Simulation summary

Formula, Symmetry, System, expt., Functional, Result
InSb5Te9, No. 8, -, -, r²SCAN+D3(BJ), lattice constant a 20.75 Å; lattice constant b 4.279 Å; lattice constant c 14.18 Å; β of the conventional cell 129.2 °
scandium indium aluminum nitride Sc3InAl2N6, No. 6, "titanium dopant on a scandium site (Ti_Sc) (site 2 of 3), 1 in every 6 substituted", -, r2SCAN, lattice constant a 5.364 Å; lattice constant b 3.080 Å; lattice constant c 7.579 Å; mean distance from the doped site to its 6 nearest neighbours 2.169 Å; change in volume per atom -1.307 %
half-Heusler ErAuSn, F-43m, -, "a = 6.606 Å (MgAgAs type, X-ray powder diffraction)", PBEsol, lattice constant a 6.661 Å; density 10.85 g/cm³; mean distance to the nearest neighbour 2.884 Å; shortest distance between two atoms 2.884 Å
CrNi14Cu intermetallic, No. 123, -, -, r2SCAN, lattice constant a 4.955 Å; lattice constant c 6.987 Å
Nb2WTiC4, R3m, -, -, r2SCAN, lattice constant a 3.118 Å; lattice constant c 30.60 Å
Li2TeI6, -, "selenium dopant on a tellurium site (Se_Te) in a sheet, 1 in every 7 substituted", -, PBEsol, lattice constant a 7.185 Å; height between the outermost atoms 3.409 Å; mean distance from the doped site to its 6 nearest neighbours 2.806 Å; change in area per atom -0.531 %
LaAu2Zn2 intermetallic, No. 139, "indium dopant on a zinc site (In_Zn), 1 in every 10 substituted", -, r2SCAN, lattice constant a 4.176 Å; lattice constant c 12.14 Å; mean distance from the doped site to its 8 nearest neighbours 2.882 Å; change in volume per atom 1.550 %
In5As2Sb3, No. 8, -, -, r2SCAN, lattice constant a 14.98 Å; lattice constant b 4.504 Å; lattice constant c 11.06 Å
HfFeCo4 intermetallic, No. 216, -, -, r2SCAN, lattice constant a 6.708 Å
Al2ScB3N6, No. 8, -, -, PBEsol, lattice constant a 11.03 Å; lattice constant b 2.862 Å; lattice constant c 6.646 Å; β of the conventional cell 104.9 °
NbTa2SbO10, No. 8, "nitrogen dopant on an oxygen site (N_O) (site 2 of 8), dopant: N, 5%", -, r2SCAN, lattice constant a 7.710 Å; lattice constant b 7.667 Å; lattice constant c 6.927 Å; mean distance from the doped site to its 2 nearest neighbours 1.996 Å; change in volume per atom -0.395 %
Hf5Si4, P63/mcm, -, -, r2SCAN, lattice constant a 8.114 Å; lattice constant c 5.553 Å